First-principles data

[LDA on r2SCAN+rVV10 geometries] free-standing ZrO2 slab (parent phase: antipolar orthorhombic Pbca, orientation: (211), cation layers: 3), indices in the a, b, c = 10.1, 5.3, 5.1 Å setting, adsorbate-free (remark: not checked against measurements): surface energy σ (mean of both faces) = 1.4 J m⁻², ΔE_tot w.r.t. the bulk P21/c phase = 706.8 meV per cation, E_rel of the parent crystal (reference: bulk monoclinic P21/c) = 26.4 meV per cation, vacuum-level difference ΔE_vac between the two sides (absolute value) = 0.00 eV
[LDA on r2SCAN+rVV10 geometries] free-standing HfO2 slab (parent phase: antipolar orthorhombic Pbca, orientation: (001), cation layers: 6), Miller indices referred to a 10.0 × 5.2 × 5.0 Å cell, under +1.5% biaxial strain, clean surfaces (remark: not checked against measurements): surface energy σ (mean of both faces, relative to the equally strained crystal) = 2.1 J m⁻², ΔE vs. unstrained bulk m-phase (P21/c) = 645.3 meV per cation, energy of the equally strained parent crystal relative to the unstrained bulk monoclinic (P21/c) phase = 72.9 meV per cation, vacuum-level difference ΔE_vac between the two sides (absolute value) = 0.00 eV
[r2SCAN+rVV10] free-standing Hf0.5Zr0.5O2 slab (parent phase: antipolar orthorhombic Pbca, orientation: (011), cation layers: 5), hkl relative to a 10.0 Å × 5.2 Å × 5.1 Å cell, alternating Hf and Zr cation planes, unpassivated (remark: not checked against measurements; it may have no barrier to the lower form; only metastable): surface energy σ (mean of both faces) = 2.1 J m⁻², ΔE_tot w.r.t. the bulk P21/c phase = 965.4 meV per cation, energy relative to the most stable structure found for this film = 15 meV per cation, vacuum-level difference ΔE_vac between the two sides (absolute value) = 0.57 eV